Computed values

monoclinic dicalcium ruthenate (11-1) in P2_1/c, #14 (outermost layer O, subsurface Ca) was studied in DFT (r2SCAN), where its mean in-plane tensile surface stress equals 0.6 N/m.
rhombohedral CdRb4Br6 (01-12) in R-3c, #167 (outermost layer half a layer of Rb, subsurface Br) was studied in r2SCAN+rVV10, where its mean in-plane tensile surface stress equals 0.1 N/m.